Crystal, Symmetry, System, Method, Remark, Density of states within about 0.2 eV of the Fermi level [states/eV per atom]
NiSnSb, Pmn21, "(010) surface, 10.9 Å film", DFT (LDA), doubtful, 0.591